Simulation summary

With r2SCAN+rVV10, we obtain for ZrO2:Ge (6.25 cat%) in the monoclinic P21/c phase (Zr30Ge2O64 SQS supercell, one configuration, matched to the polar phase's (001) plane at -1% biaxial strain, own lowest-energy orientation) a volumetric mass density of 5.886 g/cm³ and an effective polar vibrational mode frequency of 351 cm⁻¹.

With r2SCAN+rVV10, we obtain for Cr-doped wurtzite AlN with Cr on 25% of cation sites (fully relaxed, single Al36Cr12N48 SQS) a volumetric mass density of 3.694 g/cm³.

With r2SCAN+rVV10, we obtain for the polar Pca2₁ phase of Hf0.5Zr0.5O2 with 3.12 cat.% Ca and compensating vacancies on 1.56% of O sites ((111) film, in-plane biaxial strain +1%, a single quasi-random Zr16Hf15CaO63 configuration) a volumetric mass density of 7.898 g/cm³ and an effective polar vibrational mode frequency of 294 cm⁻¹.

Calculations on Mo lattice sites left vacant at random in tetragonal moly disilicide (I4/mmm) (concentration 37% on the molybdenum sublattice, 12.2 per 100 sites overall) with PBEsol (remark: many defects may have changed form on relaxing) yield a crystallographic density D_x of 5.06 g/cm³ and a volume change relative to the perfect crystal with the same number of lattice sites (uncertainty at least 0.5 percentage points) of -3.5 %.

Calculations on solid Ti(C13H14Si)(NMe2)2 (C13H14Si has SMILES c1c[cH-]c([Si]2(c3cc[cH-]c3)CCC2)c1) (molecular solid, P-1, 2 f.u. per primitive cell, assumed isostructural with the zirconium analogue) with rev-vdW-DF2 yield a mass per unit volume of 1.364 g/cm³.

Calculations on tetragonal (P42/nmc) ZrO2 with Ca on 3.12% of the cation sites and Ta on 6.25% of the cation sites (stress-free, one quasi-random Zr29Ta2CaO64 cell) with r2SCAN+rVV10 yield a volumetric mass density of 6.290 g/cm³ and an effective polar vibrational mode frequency of 204 cm⁻¹.

With r2SCAN+rVV10, we obtain for monoclinic (P21/c) HfO2 with Ca on 3.12% of the cation sites and compensating vacancies on 1.56% of the O sites (clamped to the polar phase's (001) plane at +1% biaxial strain, in its own lowest orientation, one quasi-random Hf31CaO63 cell) a volumetric mass density of 9.878 g/cm³ and an effective polar vibrational mode frequency of 334 cm⁻¹.

Calculations on B-doped m-HfO2 (P21/c), 6.25 cat% B, with 1.56% compensating O vacancies (fully relaxed, single Hf30B2O63 SQS) with r2SCAN+rVV10 yield a volumetric mass density of 9.673 g/cm³ and an effective polar vibrational mode frequency of 357 cm⁻¹.